DFT results

Task: estimate the PET-MAD-S 1.6 (machine-learned potential) result for ScNbC2 in P63/mmc.
Answer: bulk modulus 210 GPa

Q: What does PET-OMat-S (machine-learned potential) give for Au3TaSeS3 in R3m?
A: The average volume per atom is 28.0 Å3/atom.

Task: estimate the PBEsol result for Sb4In2Se7SCl2 in P1.
Answer: D_calc 5.862 g/cc, mean distance to the closest neighbouring atom 2.749 Å, lattice constant a 6.619 Å, b-axis lattice constant 7.941 Å, lattice parameter c 8.437 Å and average distance between Se and its 3 nearest neighbours 2.743 Å

Q: What does PBEsol give for Sn3Si2C in Cm?
A: The average volume per atom is 21.0 Å3/atom.

Task: estimate the HSE06 result for Zn substituting for Ga in Zr4GaAl in P4/mcc (1 in 4).
Answer: density of states within about 0.4 eV of the Fermi energy 0.880 states/eV per atom

Q: What does PBEsol give for the point defect Y_Ca in CaAl3Ge in P1 (1 in 5)?
A: The density of states within about 0.4 eV of the Fermi energy is 0.427 states/eV per atom.

Task: estimate the HSE06 result for the point defect As_Al (q = 0) (next to 1 As and 3 Sb) in In2Al2AsSb3 in Pm (32-atom cell).
Answer: calculated maximum bandgap in the neighbourhood of the Fermi energy 0.325 eV and calculated HOMO-LUMO energy gap ΔEHL 0.325 eV

Task: estimate the LDA result for MgZn2-type ScTc2 (10-10) (9.0 Å film).
Answer: density of states within about 0.2 eV of the Fermi energy 0.886 states/eV per atom

Task: estimate the PBEsol result for Ti3Co5Al2 in P4/mmm.
Answer: C13 130.7 GPa, C33 295.6 GPa, C44 94.14 GPa, max. atomic spin moment ms 0.932 Bohr magnetons, VRH Poisson's ratio 0.311 and speed of sound (longitudinal, polycrystalline) 6.574 km s⁻¹

Task: estimate the r2SCAN result for the point defect V_Sn (q = 0) (site 1 of 2) in AuSn2Sb in R3m (28-atom cell).
Answer: density of states within about 0.4 eV of the Fermi energy 0.455 states/eV per atom

Task: estimate the LDA result for RbIrPoO6 in P312 (remark: doubtful: the moment doesn't fit the electron count, so bands are partly filled on this k-mesh).
Answer: max. atomic spin moment ms 0.526 Bohr magnetons

Q: What does HISS give for a sheet of Ge6SnSe8?
A: The EA is 4.66 eV.